bare α-Al2O3(0001), C atom (bonded to H and C, and to O of the surface) of intact adsorbed C2H2, coverage 0.73 per nm² | r2SCAN+rVV10 | d_C-H: 1.08 angstrom | carbon–carbon bond length: 1.32 angstrom | distance from adsorbate C to the bonded surface O atom: 1.46 angstrom | height relative to the topmost heavy atom of the surface before adsorption: 1.4 angstrom
hydroxylated (1̄11) surface of monoclinic HfO₂ with 2.3 terminal and 2.3 bridging OH groups per nm², C atom (in C7H11NZr; bonded to H, 2 C and Zr; one of 5 alike) of the adsorbed product of the step O-H* + O-Zr(C5H5)(NMe2)2* → (O)2Zr(C5H5)(NMe2)* + HNMe2 (earlier: ZrCp(NMe2)3 binds at O-H and loses NMe2 as HNMe2), coverage 0.76 per nm² | r2SCAN+rVV10 (remark: the product may have lower forms) | d_C-H: 1.08 angstrom | smallest bonded C–C distance: 1.41 angstrom | maximum bond distance r_max(C–C): 1.42 angstrom | d_C-Zr: 2.57 angstrom | height relative to the topmost heavy atom of the surface before adsorption: 2.1 angstrom